{"formula": "Cs2RbTl2Br7", "sg": "I4/mmm", "xc": "r²SCAN+rVV10", "calculated VBM–CBM gap [eV]": 0.00}
{"formula": "Am1 O12 Sb5", "sg": "R-3m", "xc": "HSE06 hybrid DFT", "calculated VBM–CBM gap [eV]": 3.32}
{"formula": "NiPdTe2", "sg": "Immm", "xc": "HSE06 hybrid DFT", "calculated VBM–CBM gap [eV]": 0.00}
{"formula": "C2 Pa2 Rh1", "sg": "I4/mmm", "xc": "r2SCAN meta-GGA", "calculated VBM–CBM gap [eV]": 0.00}
{"formula": "Al8 Pd4 Y1", "sg": "I4/mmm", "xc": "r2SCAN meta-GGA", "calculated VBM–CBM gap [eV]": 0.00}
{"formula": "Tm(SeO3)Cl", "sg": "Pnma", "xc": "HSE06 hybrid DFT", "remark": "4f levels left out", "calculated VBM–CBM gap [eV]": 6.01}
{"formula": "Cu2 P2 Zr1", "sg": "Cmcm", "xc": "HSE06 hybrid DFT", "calculated VBM–CBM gap [eV]": 0.00}
{"formula": "ordered TiI1.5Cl1.5", "sg": "Amm2", "xc": "HSE06 hybrid DFT", "calculated VBM–CBM gap [eV]": 2.24}
{"formula": "K1 O12 P4 Tb1", "sg": "P21", "xc": "HSE06 hybrid DFT", "remark": "4f levels left out", "calculated VBM–CBM gap [eV]": 7.42}
{"formula": "Ir3 Mg2 Ti1", "sg": "Cmmm", "xc": "r2SCAN meta-GGA", "calculated VBM–CBM gap [eV]": 0.00}
{"formula": "cobalt niobate", "sg": "C2/m", "xc": "HSE06 hybrid DFT", "calculated VBM–CBM gap [eV]": 4.16}
{"formula": "Ga2 Ge1 Rh2", "sg": "P-3m1", "xc": "HSE06 hybrid DFT", "calculated VBM–CBM gap [eV]": 0.00}